Task: estimate the MACE-MPA-0 (machine-learned potential) result for In2Ga5N7 in R3m.
Answer: elastic stiffness constant C44 54.05 GPa, VRH Poisson's ratio 0.277, Vickers hardness (empirical model) 10.85 GPa, aggregate compressional wave velocity V_P 6.109 km s⁻¹, polycrystalline transverse sound velocity 3.396 km s⁻¹ and Θ_D (elastic) 480.4 K

Q: What does PET-OMat-S (machine-learned potential) give for tetragonal Fe3Pt12Al in P4/mmm, tetragonal (remark: not the ground state)?
A: The elastic stiffness constant C44 is 98.79 GPa, the VRH Poisson's ratio is 0.335, the aggregate compressional wave velocity V_P is 4.190 km s⁻¹, the polycrystalline transverse sound velocity is 2.086 km s⁻¹ and the Θ_D (elastic) is 283.1 K.

Task: estimate the GGA-PBEsol result for cubic ScPtAgAl in F-43m, cubic (lattice parameters set to ScPtCuAl values).
Answer: elastic stiffness constant C44 78.42 GPa, VRH Poisson's ratio 0.389, aggregate compressional wave velocity V_P 5.069 km s⁻¹, polycrystalline transverse sound velocity 2.164 km s⁻¹ and Θ_D (elastic) 294.4 K

Task: estimate the SevenNet-l3i5 (machine-learned potential) result for tetragonal CaRuPtSi2 in I-4m2, tetragonal.
Answer: elastic stiffness constant C44 44.88 GPa, VRH Poisson's ratio 0.338, aggregate compressional wave velocity V_P 4.962 km s⁻¹, polycrystalline transverse sound velocity 2.455 km s⁻¹ and Θ_D (elastic) 317.5 K

Q: What does PET-OMat-S (machine-learned potential) give for tetragonal Cd5S4Se in I4/m, tetragonal?
A: The elastic stiffness constant C44 is 32.41 GPa, the VRH Poisson's ratio is 0.296, the aggregate compressional wave velocity V_P is 4.385 km s⁻¹, the polycrystalline transverse sound velocity is 2.362 km s⁻¹ and the Θ_D (elastic) is 282.6 K.

Q: What does SevenNet-l3i5 (machine-learned potential) give for hexagonal TlHgNO3Cl2 in P63/mmc, hexagonal?
A: The elastic stiffness constant C44 is 3.71 GPa, the VRH Poisson's ratio is 0.399, the aggregate compressional wave velocity V_P is 1.740 km s⁻¹, the polycrystalline transverse sound velocity is 0.715 km s⁻¹ and the Θ_D (elastic) is 85.63 K.

Q: What does SevenNet-0 (machine-learned potential) give for tetragonal SrIn4Ge3 in P4/mmm, tetragonal?
A: The elastic stiffness constant C44 is 1.12 GPa and the VRH Poisson's ratio is 0.456.

Q: What does r²SCAN give for tetragonal Co2PtPd in P4/mmm, tetragonal?
A: The elastic stiffness constant C44 is 107.2 GPa, the largest local spin magnetic moment μ_spin is 2.163 μ_B and the orbital magnetic moment of the most magnetic element is 0.103 μ_B.

Q: What does MACE-MPA-0 (machine-learned potential) give for ZrAgSi in I4/mmm?
A: The elastic stiffness constant C44 is 55.99 GPa, the VRH Poisson's ratio is 0.270, the aggregate compressional wave velocity V_P is 5.392 km s⁻¹, the polycrystalline transverse sound velocity is 3.026 km s⁻¹ and the Θ_D (elastic) is 383.3 K.

Q: What does SevenNet-l3i5 (machine-learned potential) give for hexagonal La3O in P6322, hexagonal (lattice parameters set to Y3O values)?
A: The elastic stiffness constant C44 is 8.55 GPa, the VRH Poisson's ratio is 0.467, the aggregate compressional wave velocity V_P is 3.489 km s⁻¹, the polycrystalline transverse sound velocity is 0.875 km s⁻¹ and the Θ_D (elastic) is 106.1 K.

Task: estimate the PET-MAD-S 1.6 (machine-learned potential) result for Pb2SnS2Te in P3m1.
Answer: elastic stiffness constant C44 38.02 GPa, VRH Poisson's ratio 0.291, aggregate compressional wave velocity V_P 3.401 km s⁻¹, polycrystalline transverse sound velocity 1.847 km s⁻¹ and Θ_D (elastic) 200.4 K

Task: estimate the PET-OMat-S (machine-learned potential) result for hexagonal Ni8AgAl3 in P-6m2, hexagonal.
Answer: elastic stiffness constant C44 16.81 GPa, VRH Poisson's ratio 0.383, aggregate compressional wave velocity V_P 5.381 km s⁻¹, polycrystalline transverse sound velocity 2.342 km s⁻¹ and Θ_D (elastic) 343.6 K